N replacing O, with added F, close to the interface of the a-SiO₂/a-InGaZnO₄ heterostructure, model no. 2, at a depth of 6.4 Å in amorphous InGaZnO₄ from interface 1
functional: HISS
remark: one site in one model; a metastable level in HSE06; the glass itself may hold the carrier; includes a wider rearrangement of the stack; an unsure charge correction; the same calculation in HSE06 missed its lab check
+3/+2 trap level above the valence band edge of amorphous InGaZnO₄: 2.69 eV